Compound & Symmetry & System & Functional & Remark & Result \\
\hline
gas-phase reaction SiMe3(NC4H8) + NH3 → SiMe3(NH2) + pyrrolidine & - & NC4H8: pyrrolidino & transition-state theory on PBE0-D3(BJ) & not checked against measurements; the barrier from the reactants' complex may be much higher & log10(k′/s⁻¹), with k′ the pseudo-first-order rate constant at 100 Pa co-reactant and 200 °C -12.1; log10(k′/s⁻¹), with k′ the pseudo-first-order rate constant at 100 Pa co-reactant and 300 °C -9.6; log10(k′/s⁻¹), with k′ the pseudo-first-order rate constant at 100 Pa co-reactant and 400 °C -7.9 \\
ligand redistribution SiHCl₃(g) + AlI₃(g) → SiHCl₂I(g) + AlClI₂(g) & - & - & transition-state theory with Eckart tunneling on CCSD(T)//ωB97X-D3(BJ) & not checked against measurements; its basis overbinds saddles with such heavy atoms, so the barrier is probably too low & base-10 logarithm of the limiting high-pressure rate constant k∞ in cm³ molecule⁻¹ s⁻¹ at 100 °C -24.2; base-10 logarithm of the limiting high-pressure rate constant k∞ in cm³ molecule⁻¹ s⁻¹ at 200 °C -22.3; base-10 logarithm of the limiting high-pressure rate constant k∞ in cm³ molecule⁻¹ s⁻¹ at 300 °C -21.1; base-10 logarithm of the limiting high-pressure rate constant k∞ in cm³ molecule⁻¹ s⁻¹ at 400 °C -20.2 \\
monoclinic HfO2 & P21/c & Li on Hf's site, charge -2, spin 1/2, about C1 symmetry, nucleus: O with 3 Hf at 2.03 to 2.16 Å, 2.8 Å from the atom with the most spin & r2SCAN on HSE06 geometries & this charge is never the stable one & nuclear quadrupole coupling constant of ¹⁷O -1.05 MHz; site spin magnetisation (Voronoi-cell integration) 0.048 electrons \\
gas-phase dissociative ionization e⁻ + GeMeF → GeF + CH3⁺ + 2 e⁻ & - & - & PBE0-D3(BJ)//ωB97X-D3(BJ) & not checked against measurements & minimum energy thermochemically required for the reaction at 0 K 12.72 eV \\
clean NiSi(010) (Pnma setting, b the shortest axis) & - & Al atom (bonded to 3 H and N, and to 2 Ni and Si of the surface) of intact adsorbed AlH3(NMe3), surface concentration Γ = 0.89 nm⁻² & r2SCAN on r2SCAN+rVV10 geometries & the thin slab distorts; the surface is metastable, as it has a lower form; at best metastable, as a reacted form is lower & atoms-in-molecules (AIM) charge on Al in the ground state 2.20 e; final-state Bader charge of Al, including the core-hole charge 1.62 e; increase in the adsorbate's Bader electron population with the core hole (an overestimate of the charge transfer) 1.12 \\
reaction of adsorbed Si₃H₈ with adsorbed Br to form adsorbed SiH₃SiH₂SiH₂ and adsorbed HBr on the Si-terminated (112) surface of WSi₂ in the tetragonal structure & - & - & harmonic transition-state theory on r2SCAN+rVV10//rev-vdW-DF2 & the same calculation in rev-vdW-DF2 missed its lab check on barriers & log10 of the forward rate coefficient in s⁻¹ per surface site at 200 °C, for unit coverages of the reactants -1.6; log10 of the forward rate coefficient in s⁻¹ per surface site at 300 °C, for unit coverages of the reactants 0.8; log10 of the forward rate coefficient in s⁻¹ per surface site at 400 °C, for unit coverages of the reactants 2.5; 300 °C reverse rate constant per site at unit coverages, log10(k/s⁻¹) 6.4 \\
gas-phase dissociative ionization e⁻ + ZrCl4(PMe3) → ZrCl4 + PMe3⁺ + 2 e⁻ & - & - & PBE0-D3(BJ)//ωB97X-D3(BJ) & not checked against measurements & minimum energy thermochemically required for the reaction at 0 K 8.68 eV \\
B-Ta₂O₅ & - & Se_{O}, 8f site coordinated to 2 Ta atoms, average bond length 1.92 Å, growth conditions giving the lowest formation energy, with Se and O chemical potentials of -0.18 and -3.35 eV referenced to the elemental phases & r2SCAN with HSE06 band edges & not checked against measurements & defect formation energy ΔHD,q (q = +4, EF = EV) -7.76 eV; defect formation energy ΔHD,q (q = +3, EF = EV) -4.63 eV; defect formation energy ΔHD,q (q = +2, EF = EV) -2.77 eV; defect formation energy ΔHD,q (q = +1, EF = EV) -0.06 eV; defect formation energy ΔHD,q (q = 0, EF = EV) 2.58 eV; formation energy with the Fermi level at midgap 1.72 eV \\
aluminum interstitial in amorphous SiBCN with 8% hydrogen & - & q = +1, ensemble mean over amorphous models, lowest-energy site in each & r²SCAN & the glass is a bond-switching model; the guest binds to a flaw of the glass in some cells & Bader charge on the Al atom 2.51 e; N↑ − N↓ 0 μ_B \\
TiN(111), with a full layer of O in the places of the next N, and H on one O in three & - & RuO4 adsorbed, 0.93 nm² cell & r2SCAN+rVV10 & includes a rearrangement of the surface & shortest O–Ti distance between the molecule and the surface (O in the molecule, Ti in the surface) 1.81 angstrom; shortest O–H distance between the molecule and the surface (O in the molecule, H in the surface) 1.75 angstrom; maximum Ru-O bond elongation upon adsorption 17 %; Bader charge of the adsorbate -1.55 e \\
free pair of neutral iron and silver atoms & - & lowest potential curve found, separated-atom asymptote set to zero & scalar-relativistic MP2 & not checked against measurements; less sure, as one determinant describes the pair poorly & E_int at R = 1.4 Å 22.44 eV; E_int at R = 2 Å -0.101 eV; E_int at R = 2.2 Å -1.153 eV \\
the gas-phase dissociation GeH2(OH2)⁺ → GeH(OH2)⁺ + H & - & - & ωB97M-V//ωB97X-D3(BJ) & not checked against measurements & D(0 K) 1.63 eV \\
diamond-cubic Ge & - & V_{Ge}, at the measured lattice, charge -2, spin 1, about C3v symmetry, nucleus: Ge with 3 Ge at 2.49 to 2.51 Å, with the most spin, mean of 3 alike & DD-PBE0 on HSE06 geometries & the ground state is unsure; probably depends on the cell's size; sensitive to the k-mesh & site spin magnetisation (Voronoi-cell integration) 0.182 electrons \\
bcc Mo Σ5 (310)[001] symmetrical tilt grain boundary containing Mn & - & taking the place of molybdenum atoms, 1.27 solute atoms per square nanometre & r²SCAN & the functionals differ on the solute's moment & magnetic moment of the Mn solute 3.21 μ_B \\
SiBr₂CH₃ surface species on C54-TiSi₂(131) with Si and Ti in the outermost layer (axis lengths a < b < c) & - & - & RPBE//rev-vdW-DF2 & the same calculation in rev-vdW-DF2 missed its lab check; some starts fell apart, so it may be short-lived & formation energy w.r.t. CH₄(g) + SiH₄(g) + HBr(g) + H₂(g) -2.25 eV \\
low-density a-InGaZnO₄ (ρ = 4.75 g/cm³) & - & In atom (bonded to 5 O; 3.46 Å from the defect) at an O vacancy holding one H (charge +1; as H on metal; the missing O was bonded to 2 In and 1 Ga; nearest metals Ga at 1.8 Å, In at 2.3 Å, In at 2.7 Å, Zn at 3.2 Å and In at 3.5 Å) & r²SCAN & not checked against measurements; a learned potential made the glass; without the cell's charged background, about 0.2 eV higher per unit of positive charge; with the core hole its sign may differ & ΔEB(In 1s, initial state) with respect to the pristine-film In average 0.19 eV; initial-state ΔBE(In 1s) vs. the same atom without the defect 0.15 eV \\